DFT results

- MnBSn (P2₁/m, #11): HSE (remark: doubtful) theoretical electronic band gap 0.73 eV
- Re₃Se₄Te₂ (P3m1, #156), pressure: 3 GPa: HSE06+D3(BJ) near-Fermi-level density of states (DOS, window half-width ≈ 0.2 eV) 0.420 states/eV per atom
- NiAu₅Sb (P4/mmm, #123): r²SCAN K_0 118 GPa
- IrFeBaO₆ (P312, #149), pressure: 1.5 GPa: DFT-LDA magnetic moment 0.12 Bohr magnetons per atom